First-principles data

HSE06 (partly with r2SCAN force constants) + T-matrix and Boltzmann transport run on beta-silicon carbide, Sb at the Si position, defects of charge +1, ignoring scattering from mobile carriers (remark: the same calculation in r2SCAN missed its lab check on dopants that give free carriers; the defect's scattering is probably a little low; may not be converged in the phonon mesh; from a small supercell, whose images affect the defect strongly) finished: κ_ph (T = 300 K, n_def = 1 × 10¹⁷ cm⁻³) = 536 W/m·K, 300 K lattice thermal conductivity at a defect density of 1E18 cm-3 = 504 W/m·K, κ_lat(300 K) at a defect concentration of 1×10¹⁹ cm⁻³ = 396 W/m·K, lattice contribution to the thermal conductivity at room temperature with 1 × 10²⁰ defects per cm³ = 212 W/m·K